Computed values

We ran r2SCAN ΔSCF on r2SCAN+rVV10 geometries on a Mo atom (in a molecule with no bond to the surface; bonded to 4 N) of intact adsorbed Mo(NtBu)2(NMe2)2 on hydroxylated α-Al2O3(0001) (15.3 bridging OH/nm²) (surface coverage 0.73 nm⁻²) (remark: not checked against measurements; less sure for a transition metal in a compound) and found that its core-level Mo 3d5/2 binding-energy shift (relative to Mo bonded to 4 N in gaseous Mo(NtBu)2(NMe2)2) is -0.59 eV, its initial-state part of the Mo 3d5/2 shift (relative to Mo bonded to 4 N in gaseous Mo(NtBu)2(NMe2)2) is 0.05 eV and its final-state (screening) part of the Mo 3d5/2 shift (relative to Mo bonded to 4 N in gaseous Mo(NtBu)2(NMe2)2) is -0.64 eV.

We ran HSE06 ΔSCF on r2SCAN+rVV10 geometries on a Mo atom (in MoO2; bonded to 2 O, and to 3 O of the surface) of the adsorbed product of the step O-H* + O-MoO2Cl* → (O)2MoO2* + HCl (earlier: MoO2Cl2 binds at O-H and loses Cl as HCl) on hydroxylated m-HfO2(-111) with terminal and bridging OH coverages of 2.3 and 2.3 nm⁻² (surface coverage 0.76 nm⁻²) (remark: not checked against measurements; the product may have lower forms; less sure for a transition metal in a compound) and found that its Mo 3d5/2 core-electron binding energy shift (ΔCEBE) from Mo attached to 2 O and 2 Cl in an isolated MoO2Cl2 molecule is -2.51 eV.

When a Mo atom (in ClMo; bonded to Cl, and to 3 Ta of the surface) of reacted MoO2Cl2 (split into ClMo (on Ta), 2 × O (on Ta) and Cl (on Ta)) on bare θ-TaN(0001), ending in Ta (surface coverage 1.12 nm⁻²) is calculated with PBEsol ΔSCF on r2SCAN+rVV10 geometries (remark: not checked against measurements; the surface is metastable, as it has a lower form; other products may be lower; less sure for a transition metal in a compound), the EB(Mo 3d5/2) + Φ(adsorbate-free surface) − EB(Mo 3d5/2, Mo bonded to 2 O and 2 Cl in MoO2Cl2 gas) is -6.96 eV.